Computed values

We ran ωB97M-V/SMD//B3LYP-D4 on aqueous-phase rupture of the Si–O linkage in Si(OH)₃-OGe(OH)₃, a cluster mimicking the oxide on SiGe, by the H₂F₃⁻ anion (associative pathway, 3 additional explicit waters, etchant concentration 1 mol/L) (remark: this method missed its lab check) and found that its electronic energy of the product complex relative to the separated reactants is -91.7 kJ/mol.
We ran r²SCAN+rVV10//rev-vdW-DF2 on the loss of one H atom from adsorbed Hf(NH₂)Br₂ to the Hf/N-terminated HfN(100) surface, leaving Hf(NH)Br₂* and H* (remark: the same calculation in rev-vdW-DF2 missed its lab check; the barrier may be too low, as DFT didn't follow the whole path) and found that its activation barrier from the adsorbed reactant is 0.67 eV.
When a nearest-neighbor Hf_Zr–F_O pair in monoclinic zirconium dioxide (charge 0, spin 1/2, on the O site with 3 Zr at a mean 2.09 Å, about C1 symmetry, nucleus: Zr with 7 O at 2.09 to 2.28 Å, 3.37 Å from the atom with the most spin) is calculated with PBEsol on HSE06 geometries (remark: hardly checked against measurements for such a metal; the orbital term is left out, and may be large; the isotropic part lacks core polarization), the axial ⁹¹Zr hyperfine coupling b (A∥ = a + 2b) is -4.63 MHz.
When a surface O atom (bonded to C and Si, and to Al of the adsorbate; 0.9 Å below the adsorbate-free surface's top heavy atom) beside reacted AlMe2Cl (split into CH3AlCl (on O) and C2H6 (with CH3 from the slab, with no bond to the surface)) on α-cristobalite SiO₂(101) slab carrying 4.9 OCH₃ per nm² of surface (adsorbate coverage of 0.61 per nm²) is calculated with r²SCAN on r²SCAN+rVV10 geometries (remark: other products may be lower), the Bader charge of O (ground state) is -1.45 e and the Bader charge of O (with the core hole, counting its charge) is -0.84 e.